{"formula": "CuNiP", "sg": "P-62m", "xc": "DFT-LDA", "average DOS within approximately ±0.2 eV of the Fermi level [states/eV per atom]": 0.511}
{"formula": "MgCdGe₂O₆", "sg": "R3", "case": "same cell size and shape as MgCdSn₂O₆", "xc": "vdW-DF", "calculated band gap [eV]": 1.1}
{"formula": "zinc-blende PbS", "xc": "optB88-vdW", "remark": "doubtful: the cell is unstable against strain in DFT", "single-crystal elastic constant C11 [GPa]": 35.54, "single-crystal elastic constant C12 [GPa]": 33.98, "single-crystal elastic constant C44 [GPa]": -6.57}
{"formula": "Sn4Ge4Se7Te", "sg": "Pm", "case": "+2% uniaxial strain along [100]", "xc": "rVV10", "volume per atom [Å^3/atom]": 28}
{"formula": "Ni₂VP₂O₉", "sg": "I4cm", "xc": "PBE+U", "volume per atom [Å^3/atom]": 13}
{"formula": "anti-K2NiF4-type Ca₄P₂O", "case": "sheared by +2.25% between the [001] and [110] axes", "xc": "HSE06@PBE", "calculated lowest direct band-gap energy E_dir [eV]": 2.479}
{"formula": "Ti₂Mo₂C₃", "sg": "R3m", "case": "(0001) plane strained biaxially by +1%", "xc": "GGA-PBE", "volume per atom [Å^3/atom]": 12}
{"formula": "ordered AlTe₀.₅Se₀.₅", "case": "sheet", "xc": "GGA-PBEsol", "remark": "doubtful", "VBM depth below vacuum [eV]": 5.3}